compound & symmetry & case & method & result \\
\hline
Ta$_{35}$AgTe$_{5}$Se$_{5}$ & I4 & - & r2SCAN+rVV10 & formation energy -0.2 eV atom⁻¹ \\
Re$_{5}$B$_{6}$ & P6$_{3}$/mmc & - & GGA-PBEsol & B$_{0}$ 366 GPa \\
Bi$_{2}$GeS$_{4}$ & R$\bar{3}$m & - & HSE06+D3 & formation energy -0.3 eV atom⁻¹ \\
A15 Nb3Pt & Pm-3n & (221) surface & r2SCAN meta-GGA & E$_{vac}$ − E$_{F}$ 4.0 eV \\
RbSc$_{12}$In$_{11}$Ta$_{4}$Se$_{36}$ & P$\bar{6}$m2 & - & r2SCAN+rVV10 & D$_{calc}$ 5.13 g cm⁻³; E$_{hull}$ (compound itself excluded from the hull) 116 meV per atom; cohesive energy of the solid 4.54 eV atom⁻¹ \\
Zr$_{9}$N$_{10}$ & P6$_{3}$/mmc & - & r2SCAN meta-GGA & magnetic moment per atom 0.0 μ_B/atom \\
NaSr$_{3}$SbO$_{6}$ & C2/c & - & r2SCAN meta-GGA & D$_{calc}$ 5.02 g cm⁻³; E$_{hull}$ (compound itself excluded from the hull) 117 meV per atom; cohesive energy of the solid 4.84 eV atom⁻¹ \\
Ge3SiO8 & P3121 & - & r2SCAN meta-GGA & D$_{calc}$ 3.88 g cm⁻³; E$_{hull}$ (compound itself excluded from the hull) 51 meV per atom; cohesive energy of the solid 5.32 eV atom⁻¹ \\
CsBiMoO5 & P2/c & - & r2SCAN meta-GGA & B$_{0}$ 13 GPa \\
BiAlTeO$_{6}$ & Pna2$_{1}$ & - & HSE06 hybrid DFT & theoretical direct band gap 4.58 eV \\
Al$_{23}$SnB$_{8}$N$_{32}$ & P1 & - & HSE06 hybrid DFT & theoretical E$_{gap}$ with SO coupling 1.83 eV \\
Bi$_{4}$SbS$_{7}$ & Cm & - & r2SCAN+rVV10 & magnetic moment per atom 0.0 μ_B/atom \\